LaYO3 (space group P3m1), superlattice, 1/1 stacking by LDA => average volume per atom 14.3 Å³ per atom